DFT results

crystal; space group; case; theory; remark; result
Si-substituted perovskite SrHfO3 (1 Si on Hf sites per 8 formula units); -; fully relaxed, space group R-3; DD-PBE0 on r2SCAN+rVV10 geometries; not checked against measurements; calculated band gap 6.20 eV
orthorhombic (Pca2_1) Hf0.5Zr0.5O2(001) ferroelectric capacitor with Ti-terminated TiN(111) electrodes at zero bias; -; 8 cation planes thick, ordered alloy, rock-salt TiN strained to fit the film, abrupt single-domain model, polarization counted from cubic fluorite, with 1/2 O added for each outermost cation at its top interface, polarized toward the top interface, planes counted from the interface that the polarization points away from; r2SCAN+rVV10; not checked against measurements; "density of states at the Fermi level in cation plane 7 0.037 per eV per cation; density of states at the Fermi level in cation plane 8 0.15 per eV per cation"
cobalt aluminide (CoAl); #221; suspended (111)-oriented film, 0.41 nm in thickness,, 5-layer slab, Al-terminated on both sides; PBEsol; not checked against measurements; "excess energy over the bulk crystal (0 K, surplus atoms referred to Al metal) 0.721 eV/atom; excess energy per nominal surface area (0 K, surplus atoms referred to Al metal) 2.09 J/m²"
gaseous Rh(C2H5)Cl2; -; -; PBE0-D3(BJ)//ωB97X-D3(BJ); a ground state's spin is unsure; energy of the triplet relative to the singlet 0.8 kJ/mol
polar orthorhombic (Pca21) ZrO2 with Sc on 12.5% of the cation sites and Nb on 12.5% of the cation sites; -; stress-free, one quasi-random Zr24Sc4Nb4O64 cell; r2SCAN+rVV10; -; "mean Born effective charge of Sc 4.07 e; mean Born effective charge of Zr 5.41 e; mean Born effective charge of Nb 6.29 e; mean Born effective charge of O -2.68 e"
wurtzite gallium(III) nitride; -; Mg atom occupying a Ga lattice site (MgGa), q = -1, defect density 1×10²⁰ cm⁻³, without phonon-carrier scattering, orientational average; HSE06 (partly with r2SCAN force constants) + T-matrix and Boltzmann transport; "the same calculation in r2SCAN missed its lab check on dopants that give free carriers; the defect's scattering is probably a little low"; "lattice thermal conductivity at 200 K 268 W/(m K); lattice thermal conductivity at 400 K 125 W/(m K); lattice thermal conductivity at 600 K 83.0 W/(m K)"
hydroxylated α-Al2O3(0001) with a bridging OH density of 15.3 nm⁻²; -; "band of the O-H stretch of OH bonded to two Al (the lower in wavenumber of 2 such; 4 modes per cell) at the reacting site before the step O-H* + HfI4 → O-HfI3* + HI, slab model with a cell area of 1.4 nm²"; r2SCAN+rVV10; not checked against measurements; infrared intensity (per cell, field normal to the surface) 32 km/mol
reaction N2* → 2 N* on Si/Ti-terminated C54-TiSi2(131) (axes a < b < c); -; -; optB88-vdW//rev-vdW-DF2; not checked against measurements; reaction energy (each species adsorbed separately) -2.52 eV
RuF3 adsorbed on Al-terminated RuAl(100) precovered with 11.2 F per nm²; -; periodic surface cell of 1.07 square nanometres; optB88-vdW//rev-vdW-DF2; "the same calculation in rev-vdW-DF2 missed its lab check on clean surfaces; the surface itself rearranges; the layer rearranges into a higher form than its reference, and a lower one may exist; an adsorbed state may be short-lived"; change in adsorption energy from the clean surface (positive if weaker) 2.75 eV
O interstitial in 2:3:1 (In:Ga:Zn) amorphous In-Ga-Zn oxide; -; site whose relaxed q = 0 state is a peroxy group, bonds in Å: first O to Ga 1.89 and In 2.37, second O to Ga 1.94 and In 2.20; HSE06; "a learned potential made the glass; not checked against measurements, and a related check on crystals missed; a single hole may be bound too weakly; one site in one model"; effective correlation energy U -0.80 eV
reaction Mo((CH3)3CN)2(N(CH3)2)2* + O* → Mo(CH3C(CH2)(CH3)N)((CH3)3CN)(N(CH3)2)2* + OH* on Mo(321); -; -; harmonic transition-state theory on RPBE//rev-vdW-DF2; -; "log10 of the forward rate constant in s⁻¹ (200 °C, per site at unit coverages) -13.0; log10 of the forward rate constant in s⁻¹ (300 °C, per site at unit coverages) -8.8; log10 of the forward rate constant in s⁻¹ (400 °C, per site at unit coverages) -5.9; log10 of the backward rate constant in s⁻¹ (300 °C, per site at unit coverages) -8.3"
gaseous InBr3(PH3); -; -; PBE0-D3(BJ); -; "dipole moment 5.45 D; HOMO energy -8.13 eV; calculated HOMO-LUMO gap 5.99 eV; zero-point energy 75.4 kJ/mol; standard entropy at 298 K 443 J/(mol K); harmonic wavenumber of the strongest infrared band 962 cm-1"
BHOC(CH3)(CHC(CH3)(O))* → acac* + BH* on Rh(111); -; acac: acetylacetonate; rev-vdW-DF2; not checked against measurements; reaction energy (each species adsorbed separately) 0.63 eV
ZrO2 in the tetragonal P42/nmc structure with Ba replacing 3.12% of the cations, charge-balanced by vacancies on 1.56% of the O sites; -; epitaxial constraint: polar phase (001), biaxial strain -3%, orientation of lowest energy for this phase, 1 SQS, Zr31BaO63; r2SCAN+rVV10; -; "mean Born effective charge of Ba 2.86 e; mean Born effective charge of Zr 5.43 e; mean Born effective charge of O -2.72 e"
gas-phase reaction BiH2Br → BiH + HBr; -; -; transition-state theory on ωB97M-V; "not checked against measurements; spin-contaminated; the products need a change of spin"; "log10 of the high-pressure rate constant in s⁻¹ (200 °C) -1.3; log10 of the high-pressure rate constant in s⁻¹ (300 °C) 1.4; log10 of the high-pressure rate constant in s⁻¹ (400 °C) 3.2"
methylated amorphous SiO2 (a model of SiOCH), with 2.8 Si-CH3 and 1.4 OH per nm²; -; full inhibitor layer of ethanol (bound by EtOH → C2H5O* + H*, opening a bond of the surface), 1.45 nm² cell, 3.4 molecules per nm²; r2SCAN+rVV10; "this method missed its lab check on layers' densities and losses; one patch of a glass that a learned potential made; sensitive to the site; the slab may have a lower form; this layer may not form"; "mean reaction energy per molecule -0.83 eV; reaction energy of putting back the most weakly held molecule -0.72 eV"
O_i in the W(110)-electrode/amorphous SiO2/W(110)-electrode stack with 1.8 nm⁻² of excess O; -; located in the electrode at a distance of 3.6 Å from interface #1, areal concentration 8.8×10¹³ cm⁻²; r2SCAN; "one site in one model; only its sign was checked against measurements"; shift of the electron barrier (positive if the effective work function rises) 0.04 eV
LaAg2; Imma; r2SCAN structure, axes a < b < c; HSE06 + Boltzmann transport with a constant mean free path; the same calculation in r2SCAN missed its lab check; "apparent carrier density from the size of the mean Hall coefficient at 295 K 11.4 ×10²² cm⁻³; Hall mobility at 295 K per nm of mean free path 0.355 cm²/(V s)"
low-density amorphous InGaZnO4 (5.53 g/cm³); -; "O atom (bonded to 2 In, 1 Ga and 1 Zn; 3.61 Å from the defect) at an O vacancy (charge +2; the missing O was bonded to 2 In and 1 Ga; nearest metals In at 2.4 Å, In at 2.5 Å, Ga at 2.9 Å, Ga at 3.0 Å and Zn at 3.1 Å)"; r2SCAN; "such values missed their lab check; a learned potential made the glass"; "quadrupole coupling C_Q of ¹⁷O 3.22 MHz; field-gradient asymmetry η 0.32"
clean tungsten (110) surface; -; "reaction [CHO2]* + HfCl4 → Cl* + [CHO2]HfCl3* at a full inhibitor layer of HCOOH (bound by HCOOH → CHO2* + ½ H2; 7.4 per nm²), surface cell area 1.48 nm², p = 10 Pa"; transition-state theory on optB88-vdW//r2SCAN+rVV10; "not checked against measurements; from a constrained structure, not a true saddle; with estimated vibrations"; log10 of the rate constant of the reaction from the adsorbed state in s⁻¹ (250 °C) -8.1
adsorbate-free Si(100) with buckled Si-Si dimers in a p(2×2) arrangement; -; "Al atom (in C4H10Al; bonded to 2 C, and to 2 Si of the surface) of reacted AlEt3 (split into C4H10Al (on Si) and C2H5 (on Si)), coverage = 0.85/nm2"; r2SCAN+rVV10; other products may be lower; "bond length Al-C 1.98 Å; shortest bond length Al-Si (to the surface) 2.58 Å; longest bond length Al-Si (to the surface) 2.65 Å; height above the adsorbate-free surface's top heavy atom 1.6 Å"
single Cu adatom at a close-packed step on Cu(100) with Ag in every other edge site; -; -; RPBE; "the same calculation in r2SCAN+rVV10 missed its lab check on barriers; the adatom is metastable, as it's lower once it enters or rearranges the surface; the added element's arrangement is assumed"; "hopping barrier on the upper terrace 0.505 eV; hopping barrier along the step's foot 0.404 eV; barrier for descending the step by a hop, from its upper edge 0.681 eV; Ehrlich-Schwoebel barrier by a hop (descent saddle less terrace saddle) 0.328 eV; barrier for descending the step by exchange, from its upper edge 0.239 eV; Ehrlich-Schwoebel barrier by exchange (descent saddle less terrace saddle) -0.114 eV"
monoclinic HfO2 (P21/c) alloyed with Ti at 6.25% of the metal sites; -; epitaxial constraint: polar phase (111), biaxial strain 0%, orientation of lowest energy for this phase, 1 SQS, Hf30Ti2O64; r2SCAN+rVV10; "not checked against measurements; the monoclinic phase is strongly distorted"; energy relative to the polar Pca21 film 29.6 meV per formula unit
gas-phase reaction Si(NMe2)(OMe)3 → SiH(OMe)3 + MeN=CH2; -; -; ωB97M-V//PBE0-D3(BJ); not checked against measurements; "reaction enthalpy at 298 K 170.0 kJ/mol; Gibbs energy of reaction at 298 K and 1 bar 117 kJ/mol; Gibbs energy of reaction at 500 K and 1 bar 80 kJ/mol; Gibbs energy of reaction at 700 K and 1 bar 44 kJ/mol"